Simulation summary

[r2SCAN] Nb at the coincidence interface of Mo(001) with TiN(001), most stable site, one solute atom per 0.79 nm², matched at 8:9 surface cells, rotated by 45°, TiN strained by -0.7% and -0.7% (remark: an idealized interface, with no sites tried inside the TiN): shortest Nb-N distance from the solute = 2.35 Å, shortest Nb-Mo distance from the solute = 2.80 Å, shortest Nb-Ti distance from the solute = 3.16 Å, Bader charge of the Nb solute = 0.93 e, Voronoi volume of the Nb solute = 18.0 Å³